First-principles data

[HSE06] SrLaGaTcO6 (space group P-43m): largest local moment = 1.61 μB, spontaneous magnetization = 0.15 T, energy of the lowest non-ferromagnetic order relative to the ferromagnetic state = -222.8 meV per magnetic atom
[r²SCAN+DMFT at 600 K with a fixed double counting, paramagnetic] Sc3TiPd4Sb4 (space group P-43m), double counting: fixed, bands: r2scan, kelvin: 600: charge gap of the paramagnetic DMFT solution = 0.0 eV, m*/m_band (DMFT) = 1.34, Sommerfeld coefficient γ per formula unit from DMFT = 19.8 mJ/(mol K²), largest long-lived local moment of the paramagnet along a single axis from dynamical mean-field theory = 0.68 μB, maximum root-mean-square z component of the instantaneous local moment in DMFT = 1.66 μB
[r²SCAN+U] Sc₆MnCu₅O₁₃ (space group P6̄m2, hexagonal) (remark: the magnetic order is undecided): magnetic moment = 0.0 μB/atom
[HSE06] Al₂BeSiN₄ (space group Pc, monoclinic): average volume per atom = 9 Å3/atom